AgO2Sc [R-3m, #166], on the lattice of AgInO2 / GGA-PBE / mean distance to the nearest neighbour 2.159 Å / mean distance from the Sc site to its 6 nearest neighbours 2.187 Å